Calculations on rock-salt rubidium hydride with DFT (PBEsol) yield a hole mass (harmonic mean over directions) of 0.826 m_e, a shear modulus (Hill average) of 9.13 GPa, a Young's modulus (Hill average) of 22.02 GPa, an elastic constant C11 of 28.35 GPa, an elastic constant C12 of 4.55 GPa and an elastic constant C44 of 7.64 GPa.
Calculations on Li2O [Fm-3m] (+1% biaxial strain in the (001) plane) with DFT-LDA yield a hole mass (harmonic mean over directions) of 1.320 m_e, an energy relative to the unstrained cell of 0.926 meV/atom and a mean in-plane stress, positive in tension of 2.421 GPa.
Calculations on HfSiC$_2$ [P3m1] (+3% uniaxial strain along [1-100], other dimensions held) with DFT (PBE) (remark: doubtful) yield a hole mass (harmonic mean over directions) of 2.163 m_e.
Calculations on fluorite cerium(IV) oxide with MS2 yield a hole mass (harmonic mean over directions) of 1.401 m_e.
With DFT (PBE), we obtain for zinc-blende CdS [F-43m] (at 2 GPa) a hole mass (harmonic mean over directions) of 0.295 m_e. In the lab, CdS (wurtzite, zincblende) at ambient pressure shows a hole mass of 0.8 m_e (300 K).
With r2SCAN meta-GGA, we obtain for B3 titanium(IV) carbide (remark: doubtful) a hole mass (harmonic mean over directions) of 0.912 m_e.
Calculations on BAlN2 [R3m] with DFT (PBEsol) (remark: doubtful) yield a hole mass (harmonic mean over directions) of 0.692 m_e.
Calculations on 3C-carborundum (-1% uniaxial strain along [110]) with rSCAN yield a hole mass (harmonic mean over directions) of 0.472 m_e. As measured, unstrained SiC (3C, F-43m) has a hole mass of 0.45 m_e.
Calculations on TiSi$_3$C$_4$ [P3m1] with GFN1-xTB (tight binding) yield a hole mass (harmonic mean over directions) of 1.247 m_e.
Calculations on SrCAs$_2$ [R$\bar{3}$m] with r2SCAN meta-GGA yield a hole mass (harmonic mean over directions) of 0.256 m_e.
With DFT (PBEsol), we obtain for TiO2-II [Pbcn] a hole mass (harmonic mean over directions) of 1.475 m_e. As measured, TiO2 (anatase, I41/amd) has a hole mass of 0.8 m_e (298 K).
With DFT (PBEsol), we obtain for BeLiPS$_4$ [I$\bar{4}$] a hole mass (harmonic mean over directions) of 1.136 m_e, a shear modulus (Hill average) of 19.97 GPa, a Young's modulus (Hill average) of 50.92 GPa, an elastic constant C11 of 64.57 GPa and an elastic constant C12 of 16.38 GPa.
With PBEsol+D3, we obtain for cristobalite-type boron orthophosphate (+3% biaxial strain in the (100) plane) a hole mass (harmonic mean over directions) of 4.243 m_e, an energy relative to the unstrained cell of 11.89 meV/atom and a mean in-plane stress, positive in tension of 6.170 GPa.
Calculations on elpasolite caesium silver antimony chloride with DFT (PBEsol) yield a hole mass (harmonic mean over directions) of 0.368 m_e.
Calculations on cubic caesium germanium bromide (on the lattice of CsCdBr3) with PBE+D3(BJ)+SOC (remark: doubtful: the gap is so narrow that the bands may be inverted) yield a hole mass (harmonic mean over directions) of 0.039 m_e.
With PW91, we obtain for magnesium germanium nitride [R$\bar{3}$m] (-1.5% biaxial strain in the (0001) plane) a hole mass (harmonic mean over directions) of 0.685 m_e, an energy relative to the unstrained cell of 7.530 meV/atom and a mean in-plane stress, positive in tension of -8.499 GPa.